First-principles data

crystal & symmetry & case & theory & result \\
\hline
VW & Cmmm & - & hybrid DFT (HSE06) & V/N 14.5 Å³/atom \\
CsLiSe & P4/nmm & - & PET-OMAD-S (machine-learned potential) & c44 13.54 GPa; VRH Poisson's ratio 0.224; longitudinal acoustic velocity (polycrystalline average) 2.991 km/s; polycrystalline shear wave velocity 1.783 km/s; Θ_D (elastic) 193.7 K \\
SrSiO3 (strontium metasilicate) & Pm-3m & +1.5% uniaxial strain parallel to [110] & DFT (PBEsol) & calculated minimum direct energy gap 3.504 eV \\
CsLiCdS2 & I-4m2 & - & hybrid DFT (HSE06) & calculated band gap 3.20 eV \\